Calculated properties

We ran PBE on monoclinic InGa₅As₃Sb₃ (Cm, #8) and found that its mean separation ⟨d⟩ between arsenic and its 4 closest neighbors is 2.577 Å.
When monoclinic Ga₃Al₂PSbAs₃ (Cm, #8) is calculated with PBE, the mean separation ⟨d⟩ between arsenic and its 4 closest neighbors is 2.495 Å and the mean separation ⟨d⟩ between antimony and its 4 closest neighbors is 2.644 Å.
When orthorhombic Zn₃PbSn₂As₂P₄ (I2₁2₁2₁, #24) is calculated with PBE, the mean separation ⟨d⟩ between arsenic and its 4 closest neighbors is 2.586 Å.
We ran PBE on monoclinic CsCrAs₂Te₇ (C2, #5) and found that its mean separation ⟨d⟩ between arsenic and its 4 closest neighbors is 2.722 Å.
We ran PBEsol on B2AsN (Cm) and found that its mean separation ⟨d⟩ between arsenic and its 4 closest neighbors is 2.030 Å and its mean separation ⟨d⟩ between nitrogen and its 4 closest neighbors is 1.653 Å.
When monoclinic In₃Al₃AsPSb₄ (Cm, #8) is calculated with PBE, the mean separation ⟨d⟩ between arsenic and its 4 closest neighbors is 2.629 Å and the mean separation ⟨d⟩ between phosphorus and its 4 closest neighbors is 2.558 Å.
We ran PBEsol on Al6AsP2Sb3 (Cm) and found that its mean separation ⟨d⟩ between arsenic and its 4 closest neighbors is 2.519 Å and its mean separation ⟨d⟩ between phosphorus and its 4 closest neighbors is 2.437 Å.
We ran PBE on monoclinic In₅GaAs₂N₄ (Cm, #8) and found that its mean separation ⟨d⟩ between arsenic and its 4 closest neighbors is 2.577 Å and its mean separation ⟨d⟩ between nitrogen and its 4 closest neighbors is 2.198 Å.
We ran PBE on In3Ga2P3SbAs (Pm) and found that its mean separation ⟨d⟩ between arsenic and its 4 closest neighbors is 2.578 Å and its mean separation ⟨d⟩ between antimony and its 4 closest neighbors is 2.718 Å.
When Al4As2PSb (Pm) is calculated with PBE, the mean separation ⟨d⟩ between arsenic and its 4 closest neighbors is 2.492 Å and the mean separation ⟨d⟩ between phosphorus and its 4 closest neighbors is 2.426 Å.
When monoclinic In₄Ga₂Al₂Sb₅As₃ (Pm, #6) is calculated with LDA, the mean separation ⟨d⟩ between arsenic and its 4 closest neighbors is 2.557 Å and the mean separation ⟨d⟩ between antimony and its 4 closest neighbors is 2.709 Å.
We ran PBEsol on monoclinic InGa₄Al₃SbAs₇ (Pm, #6) and found that its mean separation ⟨d⟩ between arsenic and its 4 closest neighbors is 2.488 Å and its mean separation ⟨d⟩ between antimony and its 4 closest neighbors is 2.617 Å.
We ran PBE on Ga4AsPSb2 (Pm) and found that its mean separation ⟨d⟩ between arsenic and its 4 closest neighbors is 2.502 Å and its mean separation ⟨d⟩ between phosphorus and its 4 closest neighbors is 2.437 Å.
We ran r²SCAN on monoclinic In₅GaAs₆ (Cm, #8) and found that its mean separation ⟨d⟩ between arsenic and its 4 closest neighbors is 2.615 Å.
When monoclinic In₃Al₃P₃SbAs₂ (Pm, #6) is calculated with PBE, the mean separation ⟨d⟩ between arsenic and its 4 closest neighbors is 2.616 Å and the mean separation ⟨d⟩ between antimony and its 4 closest neighbors is 2.752 Å.
When In4GaAlAsP5 (Cm) is calculated with PBE, the mean separation ⟨d⟩ between arsenic and its 4 closest neighbors is 2.558 Å and the mean separation ⟨d⟩ between phosphorus and its 4 closest neighbors is 2.527 Å.